Calculated properties

r²SCAN run on Cr₂MoFe (space group R3̄m, no. 166) (remark: doubtful) finished: atomic volume = 12.6 Å³/atom